Formula	Symmetry	System	Method	S (300 K, doping 1e+18 cm⁻³) [μV/K]	S (300 K, doping 1e+19 cm⁻³) [μV/K]	S (300 K, doping 1e+20 cm⁻³) [μV/K]	S (300 K, doping 1e+21 cm⁻³) [μV/K]
silicon disulfide	P21/c	holes	r²SCAN + spin-orbit coupling	700	502	308	133
indium phosphide	-	holes	r²SCAN + spin-orbit coupling	514	320	155	46